Formula	Space group	System	Functional	Calculated bandgap [eV]
Cs3Nb2AsSe11	Cc	r2SCAN+rVV10 optimized structure	PBEsol with its own U and V	1.25